formula & space group & system & functional & remark & result \\
\hline
tetrakis(dimethylamino)hafnium (TDMAH) on clean ruthenium (0001) & - & molecular adsorption, coverage 0.99 nm⁻² & r2SCAN+rVV10 & - & surface deformation energy 0.52 eV; adsorbate strain energy (distortion/interaction analysis) 1.30 eV; interaction term of the adsorption energy, with adsorbate and surface in their deformed geometries -5.76 eV; nonlocal correlation contribution to the adsorption energy (dispersion) -1.54 eV \\
NH$_{2}$⁻ + MoCl fragmentation channel in DEA to gaseous MoCl(NH$_{2}$) & - & - & CCSD(T)//ωB97X-D3(BJ) & not checked against measurements & E$_{th}$ (thermochemical, 0 K) 2.72 eV \\
isolated neutral Si–Nb atom pair & - & lowest-energy electronic solution found, vs. two non-interacting atoms & scalar-relativistic LDA & not checked against measurements & interaction energy at a separation of 0.5 Å 1112.0 eV; interaction energy at a separation of 0.6 Å 624.0 eV; interaction energy at a separation of 0.7 Å 381.5 eV; interaction energy at a separation of 0.8 Å 246.5 eV; interaction energy at a separation of 0.9 Å 161.6 eV; interaction energy at a separation of 1 Å 103.9 eV \\
cyclo[CH$_{2}$CH$_{2}$CH$_{2}$CH$_{2}$CHCH] surface species on molybdenum (111) & - & - & rev-vdW-DF2 & this method missed its lab check & adsorption energy (negative values indicate binding) -1.61 eV; ΔE$_{f}$ [CH$_{4}$(g)/H$_{2}$(g) reference] 3.62 eV \\
rutile-phase TiO$_{2}$ & - & (110) film clamped to the lattice of RhO2, space group Cmm2, the ideal rutile cell's axes a ≤ b, single domain at 0 K and fixed strain & DFT-PBEsol & the same calculation in r2SCAN+rVV10 missed its lab check; the cell is polar, so this may be a frozen ferroelectric's response; undoped rutile TiO2 comes out much too soft & smallest principal static dielectric constant ε$_{s}$,min 83.8; middle principal value of the diagonalised static permittivity tensor 85.1; largest principal component of the total (electronic + ionic) static dielectric tensor 172 \\
a 6-atom In cluster on Si(111), with one H on each top Si atom & - & unreacted with the surface & HSE06+D3(BJ)//r2SCAN+rVV10 & the same calculation in r2SCAN+rVV10 missed its lab check; a larger cell may hold a lower, longer shape; the program warned about an electronic state; the flat form may be barely stable, or a saddle & energy of the heaped or upright form less the flat-lying form -0.23 eV \\
amorphous Al2O3 with 7.2 F per nm² & - & band of the Al-F stretch of F bonded to Al (the higher in wavenumber of 2 such; one mode per cell), 1.1 nm² cell & r2SCAN+rVV10 & not checked against measurements; one small patch, and a learned potential made the glass & per-cell infrared absorption intensity for light polarized normal to the surface 23 km/mol \\
hydrogen interstitial defect in a-In-Zn-O, In/Zn = 1/5 & - & E$_{F}$ at CBM, ½H$_{2}$ as reference state, 150-atom structure no. 4 & DD-PBE0 & a learned potential made the glass; not checked against measurements; includes a lasting rearrangement of the glass & energy of formation at the most favourable site as a hydroxyl group with two neighbouring trapped electrons (charge -1) 0.13 eV \\
gaseous HfF(OH)2 & - & name: fluorodihydroxohafnium & binary-encounter-Bethe (BEB) theory on Hartree-Fock orbitals with an ωB97M-V threshold & not checked against measurements; Hartree-Fock's electronic state may differ from DFT's & total electron impact ionisation cross-section at 8 eV 0.156 Å²; total electron impact ionisation cross-section at 10 eV 0.517 Å²; total electron impact ionisation cross-section at 12 eV 0.819 Å²; total electron impact ionisation cross-section at 15 eV 1.36 Å²; total electron impact ionisation cross-section at 20 eV 2.84 Å²; total electron impact ionisation cross-section at 30 eV 5.30 Å² \\
CCC adsorbed on δ-Ni$_{2}$Si(100) (b < a < c setting) with Ni termination & - & - & optB88-vdW//rev-vdW-DF2 & the same calculation in rev-vdW-DF2 missed its lab check & ΔE$_{f}$ [CH$_{4}$(g)/H$_{2}$(g) reference] 6.29 eV \\
bare W(110) & - & C atom (in C3H7Si; bonded to 3 H and C) of reacted Si(nPr)Cl3 (split into C3H7Si (on W) and 3 × Cl (on W)), coverage 0.88 per nm² & RPBE ΔSCF on r2SCAN+rVV10 geometries & its lab check passed, but had no case like this; other products may be lower; a charge-transfer final state, so the main line may lie higher & binding energy of the C 1s photoemission line (zero at the Fermi level, calibrated using one measured line) 284.59 eV \\
amorphous In-Zn oxide (In:Zn = 1:1) & - & O atom (neighbours Zn at 1.93 Å (which has 5 O), Zn at 1.94 Å (4 O), In at 2.17 Å (5 O), In at 2.30 Å (4 O); 3.43 Å from the defect) at an O vacancy (charge +1; the missing O was bonded to 2 In and 1 Zn; nearest metals In at 2.0 Å, Zn at 2.1 Å, In at 2.3 Å, In at 3.1 Å and Zn at 3.8 Å) & DFT-r2SCAN & not checked against measurements; a learned potential made the glass; it may ionize in a larger cell; this form is never the stable one in HSE06 & ¹⁷O Fermi contact term -51.4 MHz; ¹⁷O HFC tensor principal value of least magnitude -42.9 MHz; ¹⁷O hyperfine principal value (intermediate in magnitude) -43.0 MHz; principal ¹⁷O hyperfine coupling constant of largest magnitude -68.2 MHz \\
a-InGaZnO$_{4}$ functionalized with OH at 6.9 groups/nm² & - & surface O atom (bonded to H and Ga, and to In of the adsorbate; 0.8 Å above the adsorbate-free surface's top heavy atom) beside intact adsorbed InCp, coverage 0.86 × 10¹⁴ cm⁻² & HSE06 ΔSCF on r2SCAN+rVV10 geometries & its lab check passed, but had no case like this; one small patch, and a learned potential made the glass; the surface is metastable, as it has a lower form; partly dissociated, with a bond stretched by over 18% & O 1s BE (vs. E$_{vac}$ of the adsorbate-free surface, one-point calibration to experiment) 536.36 eV; O 1s core-level shift with respect to the substrate line 1.82 eV \\
gaseous C5Me5⁻ & - & singlet, anion of: pentamethylcyclopentadienyl radical & ωB97X-D3(BJ) & - & minimum bond length d$_{min}$(C–H) 1.104 angstrom; longest C–H bond length 1.110 angstrom; minimum bond length d$_{min}$(C–C) 1.419 angstrom; longest bond distance R(C–C) 1.509 angstrom \\
gaseous Al(nPr)Cl2 & - & name: dichloro(propyl)aluminium & ωB97M-V//ωB97X-D3(BJ) & - & ΔE$_{relax}$ (cation, neutral geometry → cation geometry) -0.97 eV \\
fcc Rh & - & Rh-vacancy-assisted migration of Rh-site Nb, path: the lowest for long-range travel & DFT-r2SCAN & a rival form or path lies close; the same calculation in PBEsol missed its lab check & migration volume ΔV$_{m}$ = ∂E$_{m}$/∂P 3.0 Å3; minimum ∂E$_{m}$/∂ε$_{biax}$ over orientations, (111) plane, tensile strain positive -101 meV/%; maximum ∂E$_{m}$/∂ε$_{biax}$ over orientations, (111) plane, tensile strain positive -52 meV/%; lowest (signed) strain coefficient of the migration energy among orientations, under uniaxial tension along [100] -132 meV/%; maximum strain derivative of the migration barrier over orientations, uniaxial stress along [100] (tensile strain positive) 52 meV/% \\
the reaction HCOOH* → CHOH* + O* on Ir(111) & - & - & RPBE//rev-vdW-DF2 & not checked against measurements & ΔE$_{rxn}$ (species adsorbed separately) 0.32 eV \\
Si$_{0.5}$Ge$_{0.5}$(100)-2×1 capped with one H per dimer atom & - & etch step (*Si)GeF3 + HF(g) + H2O(g) → *SiH + GeF4(g) + H2O(g) (HF breaking the last Ge-Si back bond, with H2O as the proton's relay; once the site has reacted with 2 HF), initial Ge site coordination: 3 F at 1.72/1.74/1.74 Å + 1 Si at 2.39 Å, A$_{cell}$ = 1.22 nm² & r2SCAN+rVV10 & one random arrangement of the alloy & lower-bound estimate of the imaginary harmonic frequency at the transition state 1046 cm-1 \\
Nb$_{5}$Sb$_{4}$ & I4/m & relaxed using the r2SCAN functional & PBEsol + Boltzmann transport with a constant relaxation time & the same calculation in r2SCAN missed its lab check on Hall coefficients for a constant mean free path & normal Hall coefficient at 295 K (low field along a, negative for n-type conduction) -2.17 ×10⁻¹⁰ m³/C; low-field ordinary Hall coefficient R$_{H}$ at 295 K for B ∥ c -11.7 ×10⁻¹⁰ m³/C; ordinary Hall coefficient R$_{0}$ in the weak-field limit at 295 K, averaged over directions (negative for electron-like carriers) -5.36 ×10⁻¹⁰ m³/C \\
gas-phase reaction Ni(dmap)2 → NiH(dmap) + CH3N(CH3)CH2C(CH3)O & - & dmap: 1-dimethylamino-2-propoxide & ωB97M-V//PBE0-D3(BJ) & not checked against measurements; unsure, as CCSD(T) disagrees; a ground state's spin is unsure & enthalpy of reaction at 298 K 226.4 kJ/mol \\
isolated neutral Cl–Au atom pair & - & lowest-lying state found, classical elastic scattering, repulsive part of the interaction, vs. relative kinetic energy & scalar-relativistic CCSD(T) & not checked against measurements; less sure, as one determinant describes the pair poorly & transport cross section at 1000 eV 1.46 Å² \\
hexagonal GaN & - & vacancy–S defect pair (v$_{\mathrm{Ga}}$–S$_{\mathrm{N}}$), charge state -2 & DFT-r2SCAN & - & q$_{Bader}$(Ga) averaged over 2 atoms 3.8 Å from the defect center 1.61 e \\
substrate-free ZrO$_{2}$ film with a thickness of 12 cation layers, cut parallel to the (011) plane of the polar Pca21 crystal & - & polar axis [001], no adsorbates, faces labeled by the initial (as-cut) polarization direction & r2SCAN+rVV10 & not checked against measurements; the film left that phase as it relaxed, and what it became depends on the search & mean bond distance from O to its 3 nearest-neighbor cations at the surface the polarization points away from 2.16 angstrom; avg. O Bader charge (bound to 3 cations, negative polar face) -1.32 e \\
Si(NH$_{2}$)$_{3}$–N(CH$_{3}$)SiH$_{3}$ + H2O (aqueous Si–N cleavage assisted by H$_{3}$PO$_{4}$, SiCN cluster model) & - & 3 additional explicit water molecules, 1 M etchant, associative mechanism & LC-ωPBE-D3(BJ)/SMD//B3LYP-D4 & this method missed its lab check; in ωB97M-V/SMD it lies below a neighboring minimum, so is no barrier from that side & free energy at 25 °C of the 5th transition state, with 2 H transfers, taking the separated reactants as zero -70.4 kJ/mol; Gibbs energy of the seventh transition state relative to the separated reactants (H transfer, 25 °C) -56.8 kJ/mol; Gibbs energy of the eighth transition state relative to the separated reactants (H transfer, 25 °C) -54.5 kJ/mol \\